With SCAN, we obtain for a (001)-oriented film of tin dioxide (about 8 Å thick) an electron affinity of 6.54 eV.
Calculations on the orthorhombic As₂Ga₃Sb (010) surface (Imm2) (12.3 Å film) with PBEsol yield a mean distance to the nearest neighbour of 2.493 Å, a distance between the film's outermost nuclei of 10.84 Å and a shortest distance between two atoms of 2.465 Å.